First-principles data

Q: What does r2SCAN+rVV10 with HSE06 band edges give for monolayer Bi2Te3 on Ta(100) (remark: the sheet didn't stay whole; this method failed a lab check: a barrier's change between two contacts, against spectra)?
A: The hole barrier is 1.17 eV.

Q: What does r2SCAN with HSE06 band edges give for LuTi/ZrO2 (remark: a learned potential made the glass; doubtful)?
A: The hole barrier is 4.36 eV.

Q: What does r2SCAN with hybrid band edges give for the Al0.9Y0.1O1.5/GaN interface (remark: a learned potential made the glass)?
A: The hole barrier is 1.45 eV.

Q: What does r2SCAN with HSE06 band edges give for Ta3In/HfO2 (remark: a learned potential made the glass; doubtful)?
A: The hole barrier is 3.99 eV.